## Au5Zn2Al2 (C2/m), (010) surface, 6.5 Å film
DFT (r2SCAN) results
surface energy: 0.9 J/m^2

## ordered Cd₀.₆Zn₀.₄Se₀.₂Te₀.₈ (I4̄m2), (100) surface plane, 8.8 Å film
hybrid DFT (HSE06) results
electron affinity (EA): 3.6 eV

## Nb₃Pd (Cmmm), (010) surface plane, 6.6 Å film
HSE12s results
remark: doubtful: it includes the strain energy of another functional's geometry
surface energy: 2.4 J/m^2

## Au8Ag3In2 (Cmmm), (110) surface, 14.0 Å film
hybrid DFT (HSE06) results
vacuum work function: 4.5 eV

## Zr2V3Ir (R-3m), Ta substituting for V, 1 in 12
DFT (r2SCAN) results
a: 5.206 Å
unit-cell edge length c: 12.82 Å
⟨d_NN⟩ (dopant site, 6-fold coordination): 2.658 Å
volumetric strain based on volume per atom: 1.430 %

## C₅Ti₈ (R3̄m), iridium atom occupying a titanium lattice site (IrTi) (3-fold site), 1 in 16
MACE-MPA-0 (machine-learned potential) results
substitution energy E_sub: 0.6 eV

## Ir3Rh (Pm-3m), (111) surface, 8.8 Å film
MS1 results
remark: doubtful
mean density of states in a window of roughly ±0.2 eV centred on E_F: 1.075 states/eV per atom

## Sr2Au3Bi (Fmmm)
DFT (r2SCAN) results
a: 8.231 Å
unit-cell edge length b: 9.706 Å
unit-cell edge length c: 16.70 Å

## ordered In₀.₄Al₀.₆N (R3m)
DFT (r2SCAN) results
calculated widest DOS gap near the Fermi level E_F: 1.384 eV
calculated energy separation between the highest filled and lowest empty states: 1.384 eV

## tetragonal AlPt₃ (P4/mbm), gallium atom occupying a platinum lattice site (GaPt) (site 2 of 3), 1 in 24
r²SCAN+D3(BJ)-ATM results
mean density of states in a window of roughly ±0.4 eV centred on E_F: 0.412 states/eV per atom

## InGa4As2Sb3 (I-4m2), (100) surface, 8.5 Å film
DFT (PBEsol) results
electron affinity (EA): 4.2 eV

## ordered La₄Ge₂.₅Sn₀.₅ (I4̄), neutral lanthanum monovacancy (VLa) (3-fold site), 28-atom cell
DFT (PBEsol) results
mean density of states in a window of roughly ±0.4 eV centred on E_F: 0.732 states/eV per atom

## PdS₆Ta₂ (C2/m)
r²SCAN-L results
mean density of states in a window of roughly ±0.4 eV centred on E_F: 0.106 states/eV per atom

## AgAl₄Co₂Ir (R3̄m), (112̄0) surface plane, 4.2 Å film
DFT (r2SCAN) results
surface energy: 1.7 J/m^2

## InK₂O₄Tl (P2/m), gallium atom occupying a thallium lattice site (GaTl), 1 in 6
DD-r²SCANH results
calculated widest DOS gap near the Fermi level E_F: 3.641 eV
calculated energy separation between the highest filled and lowest empty states: 3.641 eV

## ZrS3 (P21/m), Fe substituting for S (site 1 of 3), 8.33% Fe
r²SCAN+rVV10 results
a: 5.113 Å
unit-cell edge length b: 3.662 Å
unit-cell edge length c: 8.997 Å
avg. dopant–NN distance: 2.240 Å
volumetric strain based on volume per atom: -0.305 %